Nb3CN2 (No. 189), (10-10) surface, 17.8 Å slab
functional: r2SCAN meta-GGA
γ_surf: 2.82 J m⁻²

Mg3RhCu2 (P4/mmm), (110) surface, 8.9 Å film
functional: r2SCAN meta-GGA
γ_surf: 1.35 J m⁻²

LaPdZnGa2 (No. 119), (100) surface, 6.5 Å slab
functional: HSE06 hybrid DFT
remark: doubtful: it includes the strain energy of another functional's geometry
γ_surf: 1.20 J m⁻²

YFe6Si6 (No. 191), (10-11) surface, 7.4 Å slab
functional: r2SCAN meta-GGA
γ_surf: 1.86 J m⁻²

MgY2Ag (No. 123), (110) surface, 5.2 Å slab
functional: HISS
remark: doubtful: it includes the strain energy of another functional's geometry
γ_surf: 1.05 J m⁻²

KHgTlTe (F-43m), (110) surface, 8.5 Å film
functional: DFT (PBEsol)
remark: doubtful: the cells may differ in a second way, such as a distortion that only some of them made, so their differences needn't come from the stated change
γ_surf: 0.20 J m⁻²

MgCd3SeTe3 (No. 156), (11-20) surface, 11.3 Å slab
functional: DFT (PBEsol)
γ_surf: 0.25 J m⁻²

V4Ru4Ni5 (I4/m), (100) surface, 9.2 Å film
functional: r²SCAN+rVV10
γ_surf: 3.34 J m⁻²

Zr2PdGa (No. 123), (110) surface, 4.3 Å slab
functional: r2SCAN meta-GGA
γ_surf: 1.57 J m⁻²

GaSn2Sb (No. 122), (110) surface, 9.0 Å slab
functional: HSE06 hybrid DFT
remark: doubtful: it includes the strain energy of another functional's geometry
γ_surf: 0.61 J m⁻²

NbCoAl (No. 62), (001) surface, 10.9 Å slab
functional: HSE06 hybrid DFT
remark: doubtful: it includes the strain energy of another functional's geometry
γ_surf: 2.26 J m⁻²

CoNi5 (P4/mmm), (110) surface, 5.2 Å film
functional: HSE12
remark: doubtful: it includes the strain energy of another functional's geometry
γ_surf: 0.99 J m⁻²

In2GaAlTe4 (No. 5), (100) surface, 17.6 Å slab
functional: r2SCAN meta-GGA
remark: doubtful: the cells may differ in a second way, such as a distortion that only some of them made, so their differences needn't come from the stated change
γ_surf: 0.24 J m⁻²

Sc3RhNi2Sn3 (No. 189), (10-10) surface, 6.3 Å slab
functional: DFT (PBEsol)
γ_surf: 1.69 J m⁻²

WAlO4 (No. 14), (010) surface, 6.8 Å slab
functional: r2SCAN meta-GGA
γ_surf: 1.17 J m⁻²

Fe4Ni5 (No. 71), (010) surface, 17.6 Å slab
functional: DFT (PBEsol)
remark: doubtful: a label or description may not fit the structure that was computed
γ_surf: 2.85 J m⁻²

Sc2HfIr3 (P4/mmm), (110) surface, 8.8 Å film
functional: TM
remark: doubtful: it includes the strain energy of another functional's geometry
γ_surf: 2.28 J m⁻²

Au8In (C2/m), (100) surface, 12.9 Å film
functional: r2SCAN meta-GGA
γ_surf: 0.97 J m⁻²

La2AsSe (I41/amd), (001) surface, 12.1 Å film
functional: DFT (PBEsol)
γ_surf: 0.64 J m⁻²

Ti2TaNb8 (C2/m), (100) surface, 11.6 Å film
functional: r²SCAN+D3(BJ)-ATM
γ_surf: 2.60 J m⁻²

CuSbS2 (C2/c), (001) surface, 5.3 Å film
functional: DFT-LDA
remark: doubtful: it includes the strain energy of another functional's geometry
γ_surf: 0.27 J m⁻²

CmCl3 (No. 176), (0001) surface, 4.1 Å slab
functional: HSE06 hybrid DFT
remark: doubtful: it includes the strain energy of another functional's geometry
γ_surf: 0.02 J m⁻²

Ti3GeC (Cmcm), (110) surface, 9.1 Å film
functional: DFT-LDA
remark: doubtful: it includes the strain energy of another functional's geometry
γ_surf: 2.88 J m⁻²

BaMg2AgSi (No. 107), (100) surface, 6.8 Å slab
functional: r²SCAN+SOC
γ_surf: 0.90 J m⁻²

UO3 (No. 19), (100) surface, 10.4 Å slab
functional: r2SCAN meta-GGA
γ_surf: 0.74 J m⁻²

Sr2ScBiO6 (No. 14), (010) surface, 8.7 Å slab
functional: SevenNet-0 (machine-learned potential)
γ_surf: 0.95 J m⁻²

SrPdNiGa5 (Imm2), (010) surface, 10.7 Å film
functional: BEEF-vdW
remark: doubtful: it includes the strain energy of another functional's geometry
γ_surf: 0.96 J m⁻²

BaSiF6 (No. 225), (110) surface, 15.1 Å slab
functional: rev-vdW-DF2
γ_surf: 0.55 J m⁻²

ordered ScTe0.5Se0.5 (No. 187), (11-20) surface, 9.7 Å slab
functional: r²SCAN+SOC
remark: doubtful: it includes the strain energy of another functional's geometry
γ_surf: 0.80 J m⁻²

Ti2Pd2InBi (No. 122), (110) surface, 6.6 Å slab
functional: DFT (PBEsol)
γ_surf: 1.56 J m⁻²

ordered Mg0.5Cd0.5O (No. 59), (010) surface, 6.7 Å slab
functional: HSE06 hybrid DFT
γ_surf: 0.67 J m⁻²

C40 NbGe2, (0001) surface, 6.8 Å slab
functional: DFT (PBEsol)
γ_surf: 2.05 J m⁻²